Crystal; Space group; Case; Theory; Result; experimental value
AlIrLa₄; F4̄3m; -; r2SCAN; formation enthalpy -0.51 eV/atom; -
ZnMnCl4; P21/c; (011) surface; r²SCAN+U+rVV10; E_surf 0.18 J m⁻²; -
Zn₂CaAs₂; P3̄m1; temperature: 600, carriers: electrons, doping: 19; AMSET, without screening, in r²SCAN with spin-orbit coupling; "μn at 600 K from AMSET 99 cm² V⁻¹ s⁻¹; S (AMSET, ne = 10¹⁹ cm⁻³, T = 600 K) -287 uV/K; maximum n-type power factor at 600 K (AMSET) 23.8 μW/(cm K²)"; -
(001)-oriented Au₃Pd₄Mn surface; I4/mmm; -; r2SCAN; E_surf 1.43 J m⁻²; -
BeSiAsP; Cc; -; G0W0 with spin-orbit coupling; calculated electronic band gap 1.93 eV; -
Sr2LuBiO6; P21/c; -; HSE06; formation enthalpy -2.46 eV/atom; -
YB₁₂; Fm3̄m; -; r2SCAN; "proportion of the positive part of the thermal expansion coefficient α at 300 K cancelled by phonons with Grüneisen parameter γ < 0, from the r2SCAN functional 2 %; direction-averaged CLTE at 300 K (full QHA with r2SCAN) 3.9 10⁻⁶/K; r2SCAN thermal pressure coefficient between 300 and 1000 K 4.14 MPa/K"; linear thermal expansion coefficient 6.6 10⁻⁶/K (UB12 type, 298 to 873 K)
Hf₄BN₃; Pm3̄m; -; the RPA on the bulk modulus (on r²SCAN's orbitals); bulk modulus K calculated within the RPA 257 GPa; -